DFT results

Within PBEsol ΔSCF on r²SCAN+rVV10 geometries, a surface Al atom (bonded to F and 3 N; 1.7 Å below the adsorbate-free surface's top heavy atom; one of 2 alike) beside reacted GaMe3 (split into C2H6Ga (on Al and F) and CH3 (on Al)) on F/AlN(0001) at θ = 0.75 F per surface Al (adsorption density 1.00 nm⁻²) (remark: its lab check passed, but had no case like this; the slab has an unscreened polarization field; the slab's own field lowers the top's lines by roughly 0.55 eV against the substrate's; its calibration, in a metal, may not carry over; other products may be lower) is found to have a core-level Al 2p3/2 binding energy (from the vacuum level of the adsorbate-free surface, calibrated to one measured line) of 79.37 eV.